DFT results

- MgCdIr2Rh2Al2 [P-4m2]: PET-OMat-S (machine-learned potential) formation energy referenced to the F-43m phases of MgIrRhAl and CdIrRhAl -0.500 meV atom⁻¹